Calculated properties

We ran PET-OMat-S (machine-learned potential) on the (100) surface plane of D022 TaGa₃ (film thickness 9.5 Å) and found that its surface energy per unit area is 1.4 J m-2. When the (11-20) surface of AlB2-type YB2 (space group P6/mmm) (9.8 Å film) is calculated with PBEsol, the workfunction is 3.0 eV.